Computed values

- an O vacancy with added 2 H near the interface of amorphous SiO2 on β-Ga2O3(-201), 1.0 Å into the β-Ga2O3 from interface 1: r²SCAN (remark: one site in one model; not checked against measurements) binding energy (positive if bound) relative to 2 separate atoms of interstitial H 5.9 Å into the amorphous SiO2 (Fermi level at the CBM of β-Ga2O3) 1.19 eV